Calculated properties

crystal, space group, system, theory, formation energy [eV per atom], experimental value
Zn4TiSnO8, No. 26, -, PBE0, -1.92, -
PbTeO3, No. 11, -, rev-vdW-DF2, -1.18, -
Sc2Ge2O7, No. 15, -, r2SCAN, -2.74, -
RbK2Hg3, No. 63, -, r2SCAN+rVV10, -0.22, -
Cu2PdWTe4, No. 111, no spin, r2SCAN, 0.02, -
NaBBr4, No. 88, -, r2SCAN+rVV10, -0.90, -
Ni2Zn3, No. 11, -, r2SCAN, -0.20, -
BaNiH3, Pm-3m, -, r2SCAN, -0.36, -
Rb2(N3)Br, No. 26, -, r2SCAN, -0.76, -
LiSrH2F, No. 99, -, r2SCAN, -1.65, -
BaPt2Ge2, I4/mmm, -, r2SCAN, -0.77, -
Lu7Y2Pd6Cu, No. 12, -, r2SCAN, -0.73, -
LuTaN2, No. 187, -, r2SCAN, -1.65, -
rocksalt ZrN, No. 225, -, PBEsol, -1.93, formation enthalpy = -368.4 kJ/mol (298 K)
Pd4PtInP, No. 123, -, r2SCAN, -0.58, -
NbVB2, No. 38, -, r2SCAN, -0.83, -
Ta4ReC5, No. 160, -, r2SCAN, -0.42, -
YGaS, No. 129, -, r2SCAN+rVV10, -1.47, -
Zn3Ga2Si3N8, No. 81, -, r2SCAN+rVV10, -0.92, -
BaSrTi2O6, No. 225, -, r2SCAN, -3.42, -
LiMgVO4, No. 24, -, r2SCAN, -2.69, -
K3OBr, C2/m, -, r2SCAN, -1.46, -
Sc9B4C3, R-3m, -, r2SCAN, -0.63, -
Mg4Hg3F12, R3, -, r2SCAN+rVV10, -2.90, -